Simulation summary

HSE06 predicts that Sc4AsSbBi2 (P2/m, No. 10) has a calculated E_g of 0.00 eV. PET-OMat-S (machine-learned potential) gives Y3GaAlN5 (R3m, No. 160) a mean atomic volume of 15.5 Å³ per atom.